Simulation summary

hydroxylated ($\bar{1}$11) surface of monoclinic HfO$_2$ with 2.3 terminal OH/nm² and 2.3 bridging OH/nm², band of the C-H stretch of CH2 bonded to C and Ga (mixed with the C-H stretch of CH3 bonded to C; the higher in wavenumber of 2 such; one mode per cell) at the reacting site after the step O-H* + GaEt3 → O-GaEt2* + C2H6, 1.3 nm² cell | r2SCAN+rVV10 (remark: the product may have lower forms) | average bond length for the stretching mode 1.097 Å | longitudinal Cartesian force constant between the bonded atoms 29.3 eV/Å² | contrib. of named motion to band 56 %
amorphous In-Zn mixed oxide with a molar In-to-Zn ratio of 1:2, O atom (bonded to 1 In and 3 Zn; 2.95 Å from the defect) at an O vacancy (charge 0; the missing O was bonded to 1 In and 2 Zn; nearest metals Zn at 1.6 Å, Zn at 1.6 Å, In at 1.9 Å, Zn at 3.3 Å and Zn at 3.4 Å) | LAK on r2SCAN geometries (remark: such values missed their lab check; a learned potential made the glass) | C_Q(¹⁷O) -1.79 MHz
N diffusion toward the bulk at the Ru(10$\bar{1}$1) surface, the most weakly bound atom of an adsorbed layer of 10.6 N atoms/nm² (7 per cell), with the others left on the surface, from its most stable site on the surface to that up to 2.15 Å deep | BEEF-vdW + harmonic transition-state theory on rescaled rev-vdW-DF2 geometries and vibrations (remark: not checked against measurements; metastable, as a structure with two adatoms bonded lies lower; the highest saddle may be that of a move along the surface) | lg(k/s⁻¹) at 200 °C -2.3 | lg(k/s⁻¹) at 300 °C 0.3 | lg(k/s⁻¹) at 400 °C 2.2
reaction TaHCp2* → TaCp2* + H* on N-terminated ε-TaN(10-11) | harmonic transition-state theory on r2SCAN+rVV10//rev-vdW-DF2 (remark: the same calculation in rev-vdW-DF2 missed its lab check on barriers) | log10 of the site-normalized backward rate constant in s⁻¹ at unit coverages, 300 °C 6.5
ligand-exchange pathway from GaF$_3$ + SnCl$_4$ to GaClF$_2$ + SnCl$_3$F in the gas phase | PW6B95-D3(BJ) on a saddle from the learned potential OrbMol-v2 (remark: not checked against measurements; DFT didn't confirm this saddle) | ΔE$_{el}$(separated reactants → TS) for step 2 of 2 on the singlet potential energy surface -72.7 kJ mol⁻¹
amorphous Ga-Zn mixed oxide with a molar Ga-to-Zn ratio of 1:1, O atom (bonded to 2 Ga; 3.88 Å from the defect) at interstitial H (charge +1; as a hydroxyl; nearest metals Ga at 2.4 Å, Ga at 2.5 Å, Zn at 2.8 Å, Zn at 2.8 Å and Ga at 3.0 Å) | r2SCAN (remark: such values missed their lab check; a learned potential made the glass) | C_Q(¹⁷O) -5.55 MHz | EFG asymmetry parameter η 0.44
carborundum (F$\bar{4}$3m), substitutional Cu on the Si site at the C-core 90° Shockley partial, Burgers vector 1/6⟨112⟩, line along ⟨110⟩, glide plane (111), core structure: glide set, with the double-period reconstruction, one defect per 12.3 Å of line | HSE06 on r2SCAN geometries (remark: not checked against measurements) | lowest-formation-energy charge state in the dislocation core, E$_F$ at midgap 0.00 e | stable q (bulk site, E$_F$ − E$_V$ = E$_g$/2) 0.00 e | core-site defect level (+1/0) above bulk E$_v$ 0.61 eV | core-site defect level (0/-1) above bulk E$_v$ 1.33 eV | ε(+1/0) − E$_{VBM}$ in the bulk 0.16 eV | ε(0/-1) − E$_{VBM}$ in the bulk 1.39 eV
amorphous In-Ga mixed oxide with a molar In-to-Ga ratio of 1:2, O atom (bonded to 2 In and 2 Ga; 3.31 Å from the defect) at an O vacancy (charge 0; the missing O was bonded to 2 In and 1 Ga; nearest metals In at 1.6 Å, Ga at 1.8 Å, In at 2.7 Å, Ga at 3.0 Å and Ga at 3.3 Å) | r2SCAN (remark: not checked against measurements; a learned potential made the glass; with the core hole its sign may differ) | O 1s binding energy shift without final-state effects, relative to the O average in the defect-free film -0.64 eV | initial-state O 1s core-level shift (CLS) from the same atom's binding energy in the pristine structure -0.08 eV
transition state of the gas-phase protolysis SiH(N(CH3)2)3 + HI → SiHI(N(CH3)2)2 + HN(CH3)2, singlet path, step 2 of 2 | ωB97X-D3(BJ) | Si-N bond length (bond that breaks during the reaction) 1.99 Å | MBO of the Si–N bond that breaks in the reaction 0.67 | H-I bond length (bond that breaks during the reaction) 2.53 Å | MBO of the H–I bond that breaks in the reaction 0.10 | Si–I distance (bond formed in the reaction) 2.91 Å | Mayer bond order of the Si–I bond formed in the reaction 0.58
rutile SnO2 (P42/mnm), Pd on Sn's site, charge +1, spin 1/2, about C2v symmetry, nucleus: O with 1 Pd at 1.95 Å and 2 Sn at 2.10 Å, 3.9 Å from the atom with the most spin | PBEsol on HSE06 geometries | ¹⁷O isotropic hyperfine coupling constant -3.48 MHz | ¹⁷O anisotropic HFCC A$_{aniso}$ (A∥ = A$_{iso}$ + 2A_aniso) -20.7 MHz | spin density integrated over the atom's Voronoi cell 0.131 electrons
pristine Rh(111), N atom (in C8H24N4Ta; bonded to 2 C and Ta; N-C 1.44 to 1.46 Å, N-Ta 2.04 Å) of reacted Ta(NMe2)5 (split into C8H24N4Ta (on Rh) and C2H6N (on Rh)), coverage 1.01 per nm² | PBEsol ΔSCF on r2SCAN+rVV10 geometries (remark: not checked against measurements; other products may be lower) | core-level N 1s binding-energy shift (relative to N bonded to 2 C and Ta in gaseous Ta(NMe2)5, a mean over 5 such atoms, after adding the adsorbate-free surface's work function) 0.31 eV
amorphous In-Zn mixed oxide with a molar In-to-Zn ratio of 1:5, O atom (bonded to 1 In and 3 Zn; 3.82 Å from the defect) at an O vacancy (charge +2; the missing O was bonded to 4 Zn; nearest metals Zn at 1.9 Å, Zn at 2.0 Å, Zn at 2.1 Å, Zn at 2.9 Å and Zn at 3.3 Å) | r2SCAN (remark: not checked against measurements; a learned potential made the glass; without the cell's charged background, about 0.2 eV higher per unit of positive charge; with the core hole its sign may differ) | O 1s binding energy shift without final-state effects, relative to the O average in the defect-free film -0.33 eV | initial-state O 1s core-level shift (CLS) from the same atom's binding energy in the pristine structure -0.09 eV
reaction Ir(acac)(CO)$_2$* → Ir(CO)$_2$* + acac* on Ir(111) precovered with 5.6 CO per nm², 1.61 nm² cell, acac: acetylacetonate | optB88-vdW//rev-vdW-DF2 (remark: the same calculation in rev-vdW-DF2 missed its lab check on clean surfaces' barriers; DFT didn't follow the whole path; it binds differently on the clean surface) | ΔE$_a$,app (covered − clean), with gas-phase reference states 0.67 eV
B substituting for Ti in amorphous Ti$_{42}$C$_{17}$N$_{41}$, mean over sites | RPBE on r2SCAN geometries (remark: not checked against measurements; a learned potential made the glass; some hops differ from the host atom's; only 1 site gave a value; sites were chosen for an easy hop of the host's atom) | binding energy with an adjacent titanium vacancy, positive when binding is favorable 0.09 eV | activation energy offset from titanium self-diffusion by vacancy hopping (migration energy difference minus vacancy binding energy) 1.03 eV
cyclo-CH$_2$CHCHCHCHCH adsorption structure on RuAl(110) with Al/Ru surface termination | rev-vdW-DF2 | shortest C–Ru bond length between adsorbate and surface 2.13 Å | shortest C–Al bond length between adsorbate and surface 2.50 Å | maximum C-C bond length within the adsorbate 1.53 Å
Al on the Ru site at the coincidence interface between RuAl(110) and Si-terminated 3C-SiC(111), substituting on the most compressed Ru site, one antisite atom per 1.64 nm², matched at 13:20 surface cells, rotated by 16.1°, SiC strained by 0.8% and -1.3% | r2SCAN (remark: not checked against measurements; an idealized interface, with no sites tried inside the SiC; the host has moments that may be an artifact) | energy change on moving the solute from a substitutional site in bulk RuAl to the segregation site 0.35 eV
transition state of the gas-phase protolysis Sc(Me-amd)Cp2 + CH3OH → Sc(Me-amd)(CH3O)Cp + CpH, singlet path; Me-amd: N,N'-dimethylacetamidinate | ωB97X-D3(BJ) | imaginary frequency magnitude 1113 1/cm | Hirshfeld partial charge summed over the first reactant's atoms 0.07 e
quartz (silicon(IV) oxide) (P3$_2$21), (Ga$_{\mathrm{Si}}$–As$_{\mathrm{Si}}$) defect complex, charge -1, spin 1/2, about C1 symmetry, nucleus: Si with 4 O at 1.60 to 1.63 Å, 2.96 Å from the atom with the most spin | HSE06 (remark: this charge is never the stable one; the isotropic part lacks core polarization) | isotropic ²⁹Si hyperfine parameter A$_{iso}$ 12.8 MHz | axial spin-dipolar term b of the ²⁹Si A-tensor (A∥ = a$_{iso}$ + 2b) -0.56 MHz
elemental silicon (P6$_3$/mmc), hexagonal-diamond structure, in tension along [2-1-10], other stresses relaxed | r2SCAN | lateral strain in the [0001] direction at 15% elongation -1.9 % | lateral strain in the [0001] direction at 17.5% elongation -2.3 % | lateral strain in the [0001] direction at 20% elongation -2.7 % | lateral strain in the [0001] direction at 22.5% elongation -3.3 % | lateral strain in the [0001] direction at 25% elongation -3.9 % | lateral strain in the [0001] direction at 25.6% elongation -4.0 %
NiCl$_2$(10$\bar{1}$4) slab with one more NiCl$_2$ unit, reaction Ni* + 2 Cl* + 2 HI(g) → NiI2(g) + 2 HCl(g) at the added Ni atom (originally bonded to 4 Cl), 1.44 nm² cell | HSE06-D3(BJ)//r2SCAN+rVV10 (remark: r2SCAN+rVV10 missed its lab check on which materials etch; a lower magnetic state may exist) | energy change of the overall reaction per etched atom 0.99 eV
reaction Si2Cl6* → 2 SiCl3* on Ni-terminated δ-Ni2Si(100) (axes b < a < c) precovered with 1.9 CH2CHCH2 per nm², 1.05 nm² cell | harmonic transition-state theory on RPBE//rev-vdW-DF2 (remark: the barrier may be too high, as the path starts above the reactants' lowest state; the layer rearranges into a higher form than its reference, and a lower one may exist; may be too fast, as any rise to the separated fragments isn't counted; the reactant is unbound in this method, so this means little) | log₁₀ of the forward rate constant k$_f$ (s⁻¹) at 200 °C -7.1 | log₁₀ of the forward rate constant k$_f$ (s⁻¹) at 300 °C -3.4 | log₁₀ of the forward rate constant k$_f$ (s⁻¹) at 400 °C -0.8
amorphous GeSe network, reaction Ge-Se + H2 → Ge-H + H-Se of one molecule with one Ge-Se bond, at one 2.4 Å bond picked as typical, with the attacked Ge bonded to 2 Se and 2 Ge, and the leaving Se to 2 Ge at an angle of 96° to the bond | PBE0-D3(BJ) on r2SCAN+rVV10 geometries (remark: a learned potential made the glass) | calculated gamma-point energy gap of the simulation cell before exposure to the molecule 1.97 eV | calculated reactant-state energy gap of the cell at the Gamma point (molecule alongside) 1.97 eV | calculated E$_g$(Γ) at the transition state 1.80 eV | calculated HOMO–LUMO gap of the product cell at Γ 1.99 eV
moly disilicide (I4/mmm), vacancy-assisted iridium migration, starting from Ir on Si's site and a vacancy of Si, whose lowest pair has Ir moved to Mo's site | optB86b-vdW on r2SCAN geometries (remark: not checked against measurements; may not be converged with the cell's size; the host rearranges differently round the pair and the lone vacancy) | impurity–vacancy binding energy (positive if attractive) 1.14 eV
solid Mo(dmamp)2(NtBu)2, molecular crystal, space group P-1, 2 formula units per primitive cell, hypothetical packing copied from the W analogue | rev-vdW-DF2 (remark: this method missed its lab check on differences between like compounds) | vibrational zero-point energy of the vapour relative to the solid -2.8 kJ mol⁻¹